Computed values

HfO2(-111) (monoclinic, fluorinated, F coverage 18.3 nm⁻²), Al atom (in CH3Al; bonded to C, and to 3 F of the surface) of reacted AlMe3 (split into CH3Al (on F) and C2H6 (with no bond to the surface)), adsorbate coverage of 0.76 per nm² by PBEsol ΔSCF on r²SCAN+rVV10 geometries (remark: not checked against measurements; the surface is metastable, as it has a lower form; other products may be lower) -> Al 2p3/2 core-level shift vs. Al bonded to 3 C in gas-phase Al(CH3)3 2.90 eV
one F atom replacing one O atom in amorphous In-Ga-Zn oxide (In:Ga:Zn atomic ratio 1:3:2), site: O, original coordination: 3 Ga (1.85, 1.87, 1.89 Å), Fermi level: CBM, reference states: ½F2 and ½O2 by HSE06 (relaxed in HSE06) (remark: a learned potential made the glass; not checked against measurements; one site in one model; the ion has left its site, so it's more like an interstitial near a neutral vacancy) -> ΔEf (charge -1) 1.07 eV
reaction Co(iPr-amd)2(g) + 3/2 Al(CH3)2Cl(g) → CoAl(s) + 1/2 AlCl3(g) + 17/6 CH3CHCH2(g) + 2 CH3CN(g) + 2 HCN(g) + 9/2 CH4(g), iPr-amd: N,N'-diisopropylacetamidinate by optB88-vdW//rev-vdW-DF2 (remark: this method missed its lab check, putting depositions too far uphill) -> ΔEel for the reaction 3.08 eV, Gibbs reaction energy at 200 °C, all gases at 1 bar each -4.41 eV, Gibbs reaction energy at 300 °C, all gases at 1 bar each -5.81 eV, Gibbs reaction energy at 400 °C, all gases at 1 bar each -7.19 eV
polar orthorhombic ZrO2 with Ce substituting for 3.12% of the cations, zero external stress, one Zr31CeO64 SQS supercell, one domain, index 1 for the long axis and 3 for the polar axis, pointing along P relative to fluorite by HSE06 (remark: not checked against measurements) -> elastic stiffness C44 88 GPa, elastic stiffness C55 80 GPa, elastic stiffness C66 119 GPa
amorphous InGaZnO4 (a-InGaZnO4), O atom (neighbours Ga at 1.85 Å (which has 4 O), Zn at 1.89 Å (3 O), Zn at 1.98 Å (4 O); 3.93 Å from the defect) at an O vacancy (charge +2; the missing O was bonded to 2 Ga and 1 Zn; nearest metals Zn at 1.8 Å, Ga at 2.2 Å, Ga at 2.3 Å, Zn at 2.9 Å and Zn at 3.4 Å) by r²SCAN (remark: such values missed their lab check; a learned potential made the glass) -> ¹⁷O C_Q 5.23 MHz, ηQ 0.24
tetragonal barium metatitanate, interstitial hydrogen atom (H(i)), Δμi = 0 for all elements, relative to the elemental phases by rev-vdW-DF2 with HSE06 band edges (remark: the perfect host is probably unstable at 0 K; a lower state may be missing; not checked against measurements) -> midgap formation energy -0.32 eV, favoured charge state with the Fermi energy at the middle of the band gap 1 e
GeH(OH)⁺ + OH + 2e⁻ channel in electron ionization of gas-phase GeH(OH)2 by CCSD(T)//ωB97X-D3(BJ) (remark: not checked against measurements) -> 0 K thermochemical limit for the reaction 11.85 eV
low-cristobalite SiO2(101) with 4.9 single silanol groups per square nanometre, reaction In-O-H* + Hf(NMe2)4 → In-O-Hf(NMe2)3* + HNMe2 (next cycle's ligand exchange; following O-H* + InMe3 → O-InMe2* + CH4 and then O-InMe2* + H2O → O-InMe(OH)* + CH4 and then O-InMe(OH)* + H2O → O-In(OH)2* + CH4; the grafted In is bonded to one O and one OH of the surface), surface supercell of 1.63 nm² by r²SCAN+rVV10 -> r(Hf-O), bond formed, in the product geometry 1.90 Å
3C-SiC (F-43m), B on Si's site, in its lowest form at each charge by HSE06 (remark: not checked against measurements) -> lowest eigenvalue of the elastic dipole tensor in charge state 0 (positive for lattice expansion) -8.1 eV, median of the three elastic dipole tensor eigenvalues for the defect with charge 0 (positive when the crystal tends to expand) -8.1 eV, largest principal value of the elastic dipole tensor in charge state 0 (positive for lattice expansion) -1.8 eV
an O vacancy in a stack of monoclinic HfO2(010) between TiN(001) electrodes with 7.5 more O per nm², 7.0 Å from the electrode's outer plane at interface 2, in the monoclinic HfO2, at a site bonded to 4 Hf, 9.4×10¹³ per cm² by r²SCAN (remark: one site in one model; only metastable here; not checked against measurements) -> ΔEf at the gate-electrode Fermi level, O2 molecules as reference 6.74 eV, scavenging energy of this site's O into the electrode onto an inner N site, the displaced N moving towards or into the interface (negative if favorable) 6.04 eV, energy to transfer this site's O onto an already vacant N site of the electrode (negative if energetically favourable) 1.55 eV, energy cost of taking O from this site to the nearer interface (negative = energy gain) 4.43 eV
uncovered (111) face of copper, C atom (bonded to H and 2 C; one of 4 alike) of intact adsorbed benzotriazole, adsorbate coverage of 1.14 per nm² by RPBE ΔSCF on r²SCAN+rVV10 geometries (remark: its lab check passed, but had no case like this) -> carbon 1s electron binding energy below the Fermi level after calibration against a single experimental peak 284.45 eV
hafnium zirconate (Pc), antimony-for-hafnium substitution (Sb(Hf)), polar orthorhombic phase, Hf and Zr in alternate (001) planes, charge -2, spin 1/2, about C1 symmetry, nucleus: Zr with 7 O at 2.13 to 2.35 Å, with the most spin by PBEsol on HSE06 geometries (remark: hardly checked against measurements for such a metal; this charge is never the stable one; a lower, rearranged state exists; the orbital term is left out, and may be large; the isotropic part lacks core polarization) -> Zr-91 spin-dipolar hyperfine constant A_dip (A∥ = A_iso + 2A_dip) -7.99 MHz